Simulation summary

PbNb4O6 (P4/mmm, no. 123) by r²SCAN -> volume per atom 13 Å3/atom